According to the study of adsorption in HSE06+D4 (starting from r²SCAN's structures), a (110) slab of Lu2ZrO5 [Cmcm] (slab: large) has a F adsorption energy (HSE06+D4) of 1.157 eV.
At the the study of adsorption in HSE06+D4 (starting from r²SCAN's structures) level, a (001) slab of Ca2HfO4 [Pbca] shows a F adsorption energy (HSE06+D4) of 0.561 eV.
According to the study of adsorption in HSE06+D4 (starting from r²SCAN's structures), the (0001) surface of MgHfO3 [R-3] (slab: large) has a F adsorption energy (HSE06+D4) of 2.055 eV.
According to the study of adsorption in HSE06+D4 (starting from r²SCAN's structures), the (110) surface of Sr4CaO5 [I4/m] has a F adsorption energy (HSE06+D4) of 0.004 eV.